First-principles data

| compound | symmetry | theory | remark | energy of mixing from In3SbSe2 and In3SbS2 in the I4/mmm structure [meV/atom] |
|---|---|---|---|---|
| In3SbSeS | Cmcm | PBEsol | doubtful: the cell and its end members may not have kept one structure | 0.198 |